## 4H-carborundum, H_C defect, Wyckoff 2a site, 4-fold coordinated by Si, mean neighbour distance 1.89 Å
DD-RSH-CAM results
shortest H–Si separation, defect charge -1: 1.61 angstrom
off-center distance of the H dopant, charge state -1: 0.87 angstrom

## zinc-blende GeSi (space group F-43m), interstitial H
DFT (r2SCAN) results
shortest H–Si separation, defect charge +1: 1.53 angstrom
shortest H–Si separation, defect charge -1: 1.60 angstrom

## GeSi3 (space group P-4m2), H on Ge's site, an ordered alloy
hybrid DFT (HSE06) results
remark: this charge state isn't settled
shortest H–Si separation, defect charge +1: 1.48 angstrom
off-center distance of the H dopant, charge state +1: 1.04 angstrom

## diamond cubic Si (space group Fd-3m), interstitial H
DFT (r2SCAN) results
shortest H–Si separation, defect charge +1: 1.56 angstrom